First-principles data

Ca3PtAu (P21/c) was studied in r2SCAN, where its Ca 3d contribution to N(E_F) in states per eV per Ca atom equals 0.39, its Pt 5d contribution to N(E_F) in states per eV per Pt atom equals 0.099 and its Au 5d contribution to N(E_F) in states per eV per Au atom equals 0.031. Within r2SCAN+rVV10, Ba4IrI2Br (P2/m, monoclinic) is found to have a Ba 5d contribution to N(E_F) in states per eV per Ba atom of 0.84, an Ir 5d contribution to N(E_F) in states per eV per Ir atom of 0.12, an I 5p contribution to N(E_F) in states per eV per I atom of 0.050 and a Br 4p contribution to N(E_F) in states per eV per Br atom of 0.063. Within r2SCAN, PdPt2Bi (Imma, orthorhombic) is found to have a Pd 4d contribution to N(E_F) in states per eV per Pd atom of 0.61, a Pt 5d contribution to N(E_F) in states per eV per Pt atom of 0.50, a Bi 6s contribution to N(E_F) in states per eV per Bi atom of 0.089 and a Bi 6p contribution to N(E_F) in states per eV per Bi atom of 0.38. NbFePt14 (P4/mmm, tetragonal) was studied in r2SCAN, where its Nb 4d contribution to N(E_F) in states per eV per Nb atom equals 0.38, its Fe 3d contribution to N(E_F) in states per eV per Fe atom equals 0.38 and its Pt 5d contribution to N(E_F) in states per eV per Pt atom equals 0.93. Within r2SCAN, Sc5Mg4Cu (P4/mmm, tetragonal) is found to have a Sc 3d contribution to N(E_F) in states per eV per Sc atom of 1.19 and a Cu 3d contribution to N(E_F) in states per eV per Cu atom of 0.13. La2Mg4RhAu (Amm2, orthorhombic) was studied in r2SCAN, where its La 5d contribution to N(E_F) in states per eV per La atom equals 0.98, its La 4f contribution to N(E_F) in states per eV per La atom equals 0.092, its Rh 4d contribution to N(E_F) in states per eV per Rh atom equals 0.29 and its Au 5d contribution to N(E_F) in states per eV per Au atom equals 0.044. Ag6Au5Ga (C2/m, monoclinic) was studied in r2SCAN, where its Ag 4d contribution to N(E_F) in states per eV per Ag atom equals 0.041, its Au 5d contribution to N(E_F) in states per eV per Au atom equals 0.091, its Ga 4s contribution to N(E_F) in states per eV per Ga atom equals 0.16 and its Ga 4p contribution to N(E_F) in states per eV per Ga atom equals 0.46. Within r2SCAN+rVV10, Ba5LaTe6 (C2/m, monoclinic) is found to have a Ba 5d contribution to N(E_F) in states per eV per Ba atom of 0.41, a La 5d contribution to N(E_F) in states per eV per La atom of 0.73, a La 4f contribution to N(E_F) in states per eV per La atom of 0.12, a Te 5s contribution to N(E_F) in states per eV per Te atom of 0.001 and a Te 5p contribution to N(E_F) in states per eV per Te atom of 0.028. Within r2SCAN, VNi4Ge (C2/m, monoclinic) is found to have a V 3d contribution to N(E_F) in states per eV per V atom of 1.01, a Ni 3d contribution to N(E_F) in states per eV per Ni atom of 0.52, a Ge 4s contribution to N(E_F) in states per eV per Ge atom of 0.035 and a Ge 4p contribution to N(E_F) in states per eV per Ge atom of 0.21. Pd5Ge (C2/m, monoclinic) was studied in r2SCAN, where its Pd 4d contribution to N(E_F) in states per eV per Pd atom equals 0.42, its Ge 4s contribution to N(E_F) in states per eV per Ge atom equals 0.11 and its Ge 4p contribution to N(E_F) in states per eV per Ge atom equals 0.31. Within r2SCAN, Ba4CuAg3 (Pmm2) is found to have a Ba 5d contribution to N(E_F) in states per eV per Ba atom of 0.98, a Cu 3d contribution to N(E_F) in states per eV per Cu atom of 0.054 and an Ag 4d contribution to N(E_F) in states per eV per Ag atom of 0.029. Within r2SCAN, Ca3Y2Pt4 (P2_1/c, monoclinic) is found to have a Ca 3d contribution to N(E_F) in states per eV per Ca atom of 0.27, an Y 4d contribution to N(E_F) in states per eV per Y atom of 0.63 and a Pt 5d contribution to N(E_F) in states per eV per Pt atom of 0.10. Within r2SCAN, LaMg5Ni2 (Immm, orthorhombic) is found to have a La 5d contribution to N(E_F) in states per eV per La atom of 1.14, a La 4f contribution to N(E_F) in states per eV per La atom of 0.10 and a Ni 3d contribution to N(E_F) in states per eV per Ni atom of 0.47. Within r2SCAN, Sc2IrAl3 (R-3m, rhombohedral) is found to have a Sc 3d contribution to N(E_F) in states per eV per Sc atom of 1.00, an Ir 5d contribution to N(E_F) in states per eV per Ir atom of 0.45 and an Al 3p contribution to N(E_F) in states per eV per Al atom of 0.26. Within r2SCAN, Pd2Cu3Ag2 (C2/m, monoclinic) is found to have a Pd 4d contribution to N(E_F) in states per eV per Pd atom of 0.23, a Cu 3d contribution to N(E_F) in states per eV per Cu atom of 0.10 and an Ag 4d contribution to N(E_F) in states per eV per Ag atom of 0.048. YPtGa4 (Cmcm) was studied in r2SCAN, where its Y 4d contribution to N(E_F) in states per eV per Y atom equals 0.40, its Pt 5d contribution to N(E_F) in states per eV per Pt atom equals 0.15, its Ga 4s contribution to N(E_F) in states per eV per Ga atom equals 0.043 and its Ga 4p contribution to N(E_F) in states per eV per Ga atom equals 0.19. AgGa5Al6 (C2/m, monoclinic) was studied in r2SCAN, where its Ag 4d contribution to N(E_F) in states per eV per Ag atom equals 0.080, its Ga 4s contribution to N(E_F) in states per eV per Ga atom equals 0.12, its Ga 4p contribution to N(E_F) in states per eV per Ga atom equals 0.23 and its Al 3p contribution to N(E_F) in states per eV per Al atom equals 0.21. Within r2SCAN, V4Cr3Ni (Pmmm, orthorhombic) is found to have a V 3d contribution to N(E_F) in states per eV per V atom of 0.72, a Cr 3d contribution to N(E_F) in states per eV per Cr atom of 0.39 and a Ni 3d contribution to N(E_F) in states per eV per Ni atom of 0.36. Within r2SCAN+U+rVV10, Ag2NiBr6 (P21/c) is found to have an Ag 4d contribution to N(E_F) in states per eV per Ag atom of 0.44, a Ni 3d contribution to N(E_F) in states per eV per Ni atom of 0.031 and a Br 4p contribution to N(E_F) in states per eV per Br atom of 0.41. LaRh3Sb (Imma, orthorhombic) was studied in r2SCAN, where its La 5d contribution to N(E_F) in states per eV per La atom equals 0.19, its La 4f contribution to N(E_F) in states per eV per La atom equals 0.035, its Rh 4d contribution to N(E_F) in states per eV per Rh atom equals 0.54, its Sb 5s contribution to N(E_F) in states per eV per Sb atom equals 0.022 and its Sb 5p contribution to N(E_F) in states per eV per Sb atom equals 0.22. Within r2SCAN, Ca3U2PuN6 (C2/m, monoclinic) is found to have a Ca 3d contribution to N(E_F) in states per eV per Ca atom of 0.14, a U 6d contribution to N(E_F) in states per eV per U atom of 0.16, a U 5f contribution to N(E_F) in states per eV per U atom of 1.13, a Pu 6d contribution to N(E_F) in states per eV per Pu atom of 0.19, a Pu 5f contribution to N(E_F) in states per eV per Pu atom of 0.98 and a N 2p contribution to N(E_F) in states per eV per N atom of 0.017. Within r2SCAN, skutterudite PrOs4As12 is found to have a Pr 5d contribution to N(E_F) in states per eV per Pr atom of 0.15, an Os 5d contribution to N(E_F) in states per eV per Os atom of 0.86, an As 4s contribution to N(E_F) in states per eV per As atom of 0.011 and an As 4p contribution to N(E_F) in states per eV per As atom of 0.37. Within r2SCAN, TiNbGa6 (P4/mmm, tetragonal) is found to have a Ti 3d contribution to N(E_F) in states per eV per Ti atom of 0.67, a Nb 4d contribution to N(E_F) in states per eV per Nb atom of 0.49, a Ga 4s contribution to N(E_F) in states per eV per Ga atom of 0.007 and a Ga 4p contribution to N(E_F) in states per eV per Ga atom of 0.066. ScTiB4 (P6/mmm) was studied in r2SCAN, where its Sc 3d contribution to N(E_F) in states per eV per Sc atom equals 0.51, its Ti 3d contribution to N(E_F) in states per eV per Ti atom equals 0.57 and its B 2p contribution to N(E_F) in states per eV per B atom equals 0.076. Within r2SCAN+rVV10, CsNpCuPo3 (Cmcm) is found to have a Np 6d contribution to N(E_F) in states per eV per Np atom of 0.11, a Np 5f contribution to N(E_F) in states per eV per Np atom of 0.72, a Cu 3d contribution to N(E_F) in states per eV per Cu atom of 0.23 and a Po 6p contribution to N(E_F) in states per eV per Po atom of 0.37. Within r2SCAN, CaNpRh5P2 (P4/mmm) is found to have a Ca 3d contribution to N(E_F) in states per eV per Ca atom of 0.13, a Np 6d contribution to N(E_F) in states per eV per Np atom of 0.22, a Np 5f contribution to N(E_F) in states per eV per Np atom of 0.49, a Rh 4d contribution to N(E_F) in states per eV per Rh atom of 0.34 and a P 3p contribution to N(E_F) in states per eV per P atom of 0.20. Within r2SCAN, RhPt9Sn2 (P4/mmm, tetragonal) is found to have a Rh 4d contribution to N(E_F) in states per eV per Rh atom of 2.00, a Pt 5d contribution to N(E_F) in states per eV per Pt atom of 0.84, a Sn 5s contribution to N(E_F) in states per eV per Sn atom of 0.11 and a Sn 5p contribution to N(E_F) in states per eV per Sn atom of 0.16. Within r2SCAN+rVV10, GdYZr2Sb2 (I4mm, tetragonal) is found to have a Gd 5d contribution to N(E_F) in states per eV per Gd atom of 0.73, a Gd 4f contribution to N(E_F) in states per eV per Gd atom of 0.027, an Y 4d contribution to N(E_F) in states per eV per Y atom of 0.80, a Zr 4d contribution to N(E_F) in states per eV per Zr atom of 0.95, a Sb 5s contribution to N(E_F) in states per eV per Sb atom of 0.007 and a Sb 5p contribution to N(E_F) in states per eV per Sb atom of 0.070. LiY3Rh2 (P-3m1, trigonal) was studied in r2SCAN, where its Y 4d contribution to N(E_F) in states per eV per Y atom equals 0.57 and its Rh 4d contribution to N(E_F) in states per eV per Rh atom equals 0.20. La2Au3 (I4/mmm) was studied in r2SCAN, where its La 5d contribution to N(E_F) in states per eV per La atom equals 0.83, its La 4f contribution to N(E_F) in states per eV per La atom equals 0.10 and its Au 5d contribution to N(E_F) in states per eV per Au atom equals 0.061. CaEu2MoO6 (P21/c) was studied in r2SCAN, where its Ca 3d contribution to N(E_F) in states per eV per Ca atom equals 0.028, its Eu 5d contribution to N(E_F) in states per eV per Eu atom equals 0.026, its Eu 4f contribution to N(E_F) in states per eV per Eu atom equals 1.64, its Mo 4d contribution to N(E_F) in states per eV per Mo atom equals 0.39 and its O 2p contribution to N(E_F) in states per eV per O atom equals 0.038. Within r2SCAN, Pd7Pt2 (P-31m) is found to have a Pd 4d contribution to N(E_F) in states per eV per Pd atom of 1.40 and a Pt 5d contribution to N(E_F) in states per eV per Pt atom of 1.43.